CCCC(CF2)O adsorbed on θ-CuAl2(001) with Al termination by rev-vdW-DF2 => closest C(ads)–Al(surf) contact 2.09 Å, closest O(ads)–Al(surf) contact 1.83 Å, longest intra-adsorbate C-C bond length 1.48 Å, adsorbate C–O bond length 1.33 Å, adsorbate C–F bond length 1.38 Å
HCO adsorbed on Al-terminated RuAl(100) by rev-vdW-DF2 => closest C(ads)–Al(surf) contact 2.05 Å, closest O(ads)–Al(surf) contact 1.92 Å, adsorbate C–H bond length 1.10 Å, adsorbate C–O bond length 1.54 Å
CH3CH2C adsorbed on Al-terminated Al3Ta(110) by rev-vdW-DF2 => closest C(ads)–Al(surf) contact 1.97 Å, closest C(ads)–Ta(surf) contact 2.23 Å, longest intra-adsorbate C-C bond length 1.53 Å, maximum C-H bond length within the adsorbate 1.11 Å
CNH2 on Al/Sc-terminated Al3Sc(111) by rev-vdW-DF2 => closest C(ads)–Al(surf) contact 1.98 Å, closest C(ads)–Sc(surf) contact 2.28 Å, closest N(ads)–Sc(surf) contact 2.29 Å, adsorbate C–N bond length 1.42 Å, adsorbate N–H bond length 1.02 Å
CH3CCN(CH3)CH3 adsorbed on Al/Ni-terminated NiAl(110) by rev-vdW-DF2 => closest C(ads)–Al(surf) contact 2.01 Å, closest C(ads)–Ni(surf) contact 1.99 Å, closest N(ads)–Al(surf) contact 2.09 Å, longest intra-adsorbate C-C bond length 1.51 Å, maximum C-N bond length within the adsorbate 1.50 Å
chd adsorbed on Al-terminated Al3Ti(110), chd: 1,3-cyclohexadiene by rev-vdW-DF2 => closest C(ads)–Al(surf) contact 2.18 Å, longest intra-adsorbate C-C bond length 1.55 Å